Simulation summary

NiZn$_3$ (P6$_3$/mmc); r²SCAN; Ni 3d electron count per atom (filled states): 9.1; centroid of the occupied Ni 3d PDOS (E$_F$ = 0): -1.81 eV; Zn 3d electron count per atom (filled states): 10; centroid of the occupied Zn 3d PDOS (E$_F$ = 0): -7.82 eV
SrHfS$_3$ (R$\bar{3}$); r²SCAN+rVV10; Hf 5d electron count per atom (filled states): 2.5; S 3p electron count per atom (filled states): 5.0; occupied S 3p band centre relative to the VBM: -1.78 eV
CaAu$_{10}$Zn$_2$ (Fmmm); r²SCAN; Au 5d electron count per atom (filled states): 9.8; centroid of the occupied Au 5d PDOS (E$_F$ = 0): -4.46 eV; Zn 3d electron count per atom (filled states): 10; centroid of the occupied Zn 3d PDOS (E$_F$ = 0): -7.81 eV
Yb4As3 (I-43d); r²SCAN; Yb 5d electron count per atom (filled states): 1.7; Yb 4f electron count per atom (filled states): 13.7; centroid of the occupied Yb 4f PDOS (E$_F$ = 0): -0.48 eV; As 4s electron count per atom (filled states): 1.3; centroid of the occupied As 4s PDOS (E$_F$ = 0): -10.69 eV; As 4p electron count per atom (filled states): 3.8
Nb$_2$PtSe$_2$S$_4$ (C2/m); r²SCAN+rVV10; Pt 5d electron count per atom (filled states): 8.6; centroid of the occupied Pt 5d PDOS (E$_F$ = 0): -3.56 eV; Nb 4d electron count per atom (filled states): 3.9; Se 4p electron count per atom (filled states): 4.2; centroid of the occupied Se 4p PDOS (E$_F$ = 0): -3.36 eV; S 3p electron count per atom (filled states): 4.4
Pt$_4$AgB (C2/c); r²SCAN; Pt 5d electron count per atom (filled states): 9.0; centroid of the occupied Pt 5d PDOS (E$_F$ = 0): -3.15 eV; Ag 4d electron count per atom (filled states): 9.8; centroid of the occupied Ag 4d PDOS (E$_F$ = 0): -4.27 eV; B 2p electron count per atom (filled states): 2.5; centroid of the occupied B 2p PDOS (E$_F$ = 0): -5.76 eV
Ca$_3$MoO$_6$ (P2$_1$/c); r²SCAN; Mo 4d electron count per atom (filled states): 3.3; occupied Mo 4d band centre relative to the VBM: -3.93 eV; O 2p electron count per atom (filled states): 5.1; occupied O 2p band centre relative to the VBM: -1.71 eV
RbSnIO6 (P6322); r²SCAN; Rb 4p electron count per atom (filled states): 6.0; occupied Rb 4p band centre relative to the VBM: -7.61 eV; Sn 5s electron count per atom (filled states): 0.7; occupied Sn 5s band centre relative to the VBM: -6.17 eV; Sn 5p electron count per atom (filled states): 0.9; occupied Sn 5p band centre relative to the VBM: -3.64 eV
Cs$_2$V$_2$O$_6$·H$_2$O (Pbcm); r²SCAN; Cs 5p electron count per atom (filled states): 6.0; occupied Cs 5p band centre relative to the VBM: -5.64 eV; V 3d electron count per atom (filled states): 3.0; occupied V 3d band centre relative to the VBM: -2.65 eV; O 2p electron count per atom (filled states): 4.8; occupied O 2p band centre relative to the VBM: -1.76 eV
MgPtF$_6$ (R$\bar{3}$); r²SCAN; Pt 5d electron count per atom (filled states): 7.3; occupied Pt 5d band centre relative to the VBM: -3.17 eV; F 2p electron count per atom (filled states): 5.6; occupied F 2p band centre relative to the VBM: -3.54 eV
KMoP$_2$O$_7$ (P2$_1$/c); r²SCAN+U; K 3p electron count per atom (filled states): 6.0; occupied K 3p band centre relative to the VBM: -12.48 eV; Mo 4d electron count per atom (filled states): 4.0; occupied Mo 4d band centre relative to the VBM: -2.59 eV; P 3p electron count per atom (filled states): 1.1; occupied P 3p band centre relative to the VBM: -6.56 eV
CsAg4Mn3Cl12 (R32); r²SCAN+U+rVV10; Cs 5p electron count per atom (filled states): 6.0; centroid of the occupied Cs 5p PDOS (E$_F$ = 0): -7.20 eV; Ag 4d electron count per atom (filled states): 9.9; centroid of the occupied Ag 4d PDOS (E$_F$ = 0): -2.09 eV; Mn 3d electron count per atom (filled states): 5.2; centroid of the occupied Mn 3d PDOS (E$_F$ = 0): -3.32 eV
C$_2$H$_6$BF$_4$N$_5$ (P$\bar{1}$); r²SCAN+rVV10; C 2p electron count per atom (filled states): 1.9; occupied C 2p band centre relative to the VBM: -7.10 eV; H 1s electron count per atom (filled states): 0.4; occupied H 1s band centre relative to the VBM: -8.43 eV; B 2p electron count per atom (filled states): 0.8; occupied B 2p band centre relative to the VBM: -7.70 eV
Ti$_8$WGa$_2$ (C2/m); r²SCAN; Ti 3d electron count per atom (filled states): 2.9; centroid of the occupied Ti 3d PDOS (E$_F$ = 0): -1.22 eV; W 5d electron count per atom (filled states): 5.2; centroid of the occupied W 5d PDOS (E$_F$ = 0): -1.65 eV; Ga 4s electron count per atom (filled states): 1.2; centroid of the occupied Ga 4s PDOS (E$_F$ = 0): -6.69 eV
Rb4Mg2PbSn (Amm2); r²SCAN; Sn 5s electron count per atom (filled states): 1.7; occupied Sn 5s band centre relative to the VBM: -6.45 eV; Sn 5p electron count per atom (filled states): 4.1; occupied Sn 5p band centre relative to the VBM: -0.81 eV
BaCaRhIn$_2$ (P4/mmm); r²SCAN; In 5p electron count per atom (filled states): 2.5; centroid of the occupied In 5p PDOS (E$_F$ = 0): -1.84 eV
C10H18O2 (C2); r²SCAN+rVV10; C 2p electron count per atom (filled states): 3.0; occupied C 2p band centre relative to the VBM: -4.43 eV; H 1s electron count per atom (filled states): 0.7; occupied H 1s band centre relative to the VBM: -5.05 eV; O 2p electron count per atom (filled states): 4.8; occupied O 2p band centre relative to the VBM: -3.70 eV
GaCrF$_5$ (C2/c); r²SCAN+U; F 2p electron count per atom (filled states): 5.6; occupied F 2p band centre relative to the VBM: -5.84 eV
C$_6$H$_3$Cl$_2$OTl (P2$_1$/c); r²SCAN+rVV10; Tl 6s electron count per atom (filled states): 1.9; occupied Tl 6s band centre relative to the VBM: -3.59 eV; Tl 6p electron count per atom (filled states): 0.6; occupied Tl 6p band centre relative to the VBM: -3.80 eV; H 1s electron count per atom (filled states): 0.7; occupied H 1s band centre relative to the VBM: -6.37 eV
ScRhZnGa (F-43m); r²SCAN; Sc 3d electron count per atom (filled states): 2.1; centroid of the occupied Sc 3d PDOS (E$_F$ = 0): -2.22 eV; Rh 4d electron count per atom (filled states): 8.5; centroid of the occupied Rh 4d PDOS (E$_F$ = 0): -2.37 eV; Zn 3d electron count per atom (filled states): 9.9; centroid of the occupied Zn 3d PDOS (E$_F$ = 0): -7.38 eV
ScMn6Ge6 (P6/mmm); r²SCAN; Sc 3d electron count per atom (filled states): 2.0; centroid of the occupied Sc 3d PDOS (E$_F$ = 0): -2.21 eV; Mn 3d electron count per atom (filled states): 5.9; centroid of the occupied Mn 3d PDOS (E$_F$ = 0): -2.10 eV; Ge 4s electron count per atom (filled states): 1.4; centroid of the occupied Ge 4s PDOS (E$_F$ = 0): -9.00 eV
Pd6Sn2As (P-62m); r²SCAN; Pd 4d electron count per atom (filled states): 9.3; centroid of the occupied Pd 4d PDOS (E$_F$ = 0): -3.49 eV; Sn 5s electron count per atom (filled states): 1.4; centroid of the occupied Sn 5s PDOS (E$_F$ = 0): -8.44 eV; Sn 5p electron count per atom (filled states): 2.6; centroid of the occupied Sn 5p PDOS (E$_F$ = 0): -4.15 eV
Ti$_3$GeC (Pnma); r²SCAN; Ti 3d electron count per atom (filled states): 2.9; centroid of the occupied Ti 3d PDOS (E$_F$ = 0): -2.00 eV; Ge 4s electron count per atom (filled states): 1.4; centroid of the occupied Ge 4s PDOS (E$_F$ = 0): -9.13 eV; Ge 4p electron count per atom (filled states): 3.2; centroid of the occupied Ge 4p PDOS (E$_F$ = 0): -3.04 eV
Ba$_2$MgAg$_6$Al (R$\bar{3}$m); r²SCAN; Ba 5p electron count per atom (filled states): 6.0; centroid of the occupied Ba 5p PDOS (E$_F$ = 0): -14.41 eV; Ag 4d electron count per atom (filled states): 9.9; centroid of the occupied Ag 4d PDOS (E$_F$ = 0): -5.07 eV; Al 3p electron count per atom (filled states): 3.0; centroid of the occupied Al 3p PDOS (E$_F$ = 0): -2.47 eV
Sr$_3$Au$_9$Ge$_2$ (Pnnm); r²SCAN; Au 5d electron count per atom (filled states): 9.8; centroid of the occupied Au 5d PDOS (E$_F$ = 0): -4.59 eV; Ge 4s electron count per atom (filled states): 1.7; centroid of the occupied Ge 4s PDOS (E$_F$ = 0): -8.86 eV; Ge 4p electron count per atom (filled states): 3.4; centroid of the occupied Ge 4p PDOS (E$_F$ = 0): -3.36 eV
Cs$_4$AtBr$_3$ (Cmmm); r²SCAN+rVV10; Cs 5p electron count per atom (filled states): 6.0; occupied Cs 5p band centre relative to the VBM: -6.99 eV; At 6p electron count per atom (filled states): 5.7; occupied At 6p band centre relative to the VBM: -0.25 eV; Br 4p electron count per atom (filled states): 5.8; occupied Br 4p band centre relative to the VBM: -0.95 eV
Ni$_2$SnTe$_3$ (P$\bar{3}$m1); r²SCAN+rVV10; Ni 3d electron count per atom (filled states): 8.9; centroid of the occupied Ni 3d PDOS (E$_F$ = 0): -2.48 eV; Sn 5s electron count per atom (filled states): 1.8; centroid of the occupied Sn 5s PDOS (E$_F$ = 0): -7.04 eV; Sn 5p electron count per atom (filled states): 2.4; centroid of the occupied Sn 5p PDOS (E$_F$ = 0): -3.32 eV
C$_3$H$_{10}$N$_{10}$O (P$\bar{1}$); r²SCAN+rVV10; C 2p electron count per atom (filled states): 2.3; occupied C 2p band centre relative to the VBM: -6.47 eV; H 1s electron count per atom (filled states): 0.5; occupied H 1s band centre relative to the VBM: -7.38 eV; O 2p electron count per atom (filled states): 4.5; occupied O 2p band centre relative to the VBM: -3.59 eV
C$_5$H$_8$N$_4$O$_6$ (P$\bar{1}$); r²SCAN+rVV10; N 2p electron count per atom (filled states): 3.0; occupied N 2p band centre relative to the VBM: -5.65 eV
U$_2$Co$_3$Al (P6$_3$/mmc); r²SCAN; Al 3p electron count per atom (filled states): 2.0; centroid of the occupied Al 3p PDOS (E$_F$ = 0): -3.00 eV
LuThPd$_2$ (Amm2); r²SCAN; Lu 5d electron count per atom (filled states): 1.8; centroid of the occupied Lu 5d PDOS (E$_F$ = 0): -2.30 eV; Lu 4f electron count per atom (filled states): 14; centroid of the occupied Lu 4f PDOS (E$_F$ = 0): -5.28 eV; Th 6d electron count per atom (filled states): 2.8; centroid of the occupied Th 6d PDOS (E$_F$ = 0): -2.58 eV
TlBaSrCa$_2$Cu$_3$O$_9$ (Pm); r²SCAN; Tl 6s electron count per atom (filled states): 0.9; centroid of the occupied Tl 6s PDOS (E$_F$ = 0): -5.25 eV; Tl 6p electron count per atom (filled states): 0.8; centroid of the occupied Tl 6p PDOS (E$_F$ = 0): -2.48 eV; Ba 5p electron count per atom (filled states): 5.9; centroid of the occupied Ba 5p PDOS (E$_F$ = 0): -10.69 eV